| compound | symmetry | method | result |
|---|---|---|---|
| CrCoNi₆ | Amm2 | DFT-r2SCAN | stiffness matrix element C11 263 GPa; stiffness matrix element C12 150 GPa; stiffness matrix element C13 166 GPa; stiffness matrix element C22 290 GPa; stiffness matrix element C23 160 GPa; stiffness matrix element C33 281 GPa |
| Cs₂Hg₃S₄ | Ibam | r2SCAN+rVV10 | stiffness matrix element C44 16.1 GPa; stiffness matrix element C55 9.3 GPa; stiffness matrix element C66 17.9 GPa |
| CuAl₂CrTi₂S₈ | Cm | DFT-r2SCAN | stiffness matrix element C46 8.9 GPa |
| Ni₇Si₈ | P2/m | DFT-r2SCAN | stiffness matrix element C11 346 GPa; stiffness matrix element C12 124 GPa; stiffness matrix element C13 112 GPa; stiffness matrix element C22 313 GPa; stiffness matrix element C23 133 GPa; stiffness matrix element C33 256 GPa |
| InSn₄Bi | C2/m | DFT-r2SCAN | stiffness matrix element C11 51.8 GPa; stiffness matrix element C12 41.1 GPa; stiffness matrix element C13 27.5 GPa; stiffness matrix element C22 64.7 GPa; stiffness matrix element C23 34.3 GPa; stiffness matrix element C33 36.9 GPa |
| RuRh4 | I4/m | DFT-r2SCAN | stiffness matrix element C16 -37.3 GPa |
| C16H6CuN8 | P-1 | r2SCAN+rVV10 | stiffness matrix element C45 0.0 GPa; stiffness matrix element C46 1.3 GPa; stiffness matrix element C56 0.3 GPa |
| TiV₃O₈ | Cc | r2SCAN+U | stiffness matrix element C46 -5.0 GPa |
| Al₄SnS₇ | Pmn2₁ | DFT-r2SCAN | stiffness matrix element C44 15.7 GPa; stiffness matrix element C55 21.6 GPa; stiffness matrix element C66 15.0 GPa |
| BaAg₂Te₂ | P1̄ | r2SCAN+rVV10 | stiffness matrix element C24 -1.0 GPa; stiffness matrix element C25 7.9 GPa; stiffness matrix element C26 5.8 GPa; stiffness matrix element C34 3.9 GPa; stiffness matrix element C35 -7.1 GPa; stiffness matrix element C36 -2.1 GPa |
| Na₄ZnP₆O₁₈·6H₂O | P1̄ | DFT-r2SCAN | stiffness matrix element C11 58.9 GPa; stiffness matrix element C12 18.8 GPa; stiffness matrix element C13 18.0 GPa; stiffness matrix element C22 66.8 GPa; stiffness matrix element C23 21.1 GPa; stiffness matrix element C33 56.2 GPa |
| RbUTaS6 | P312 | r2SCAN+rVV10 | stiffness matrix element C11 65.1 GPa; stiffness matrix element C12 39.3 GPa; stiffness matrix element C13 16.4 GPa; stiffness matrix element C33 16.0 GPa; stiffness matrix element C44 9.1 GPa; stiffness matrix element C15 6.2 GPa |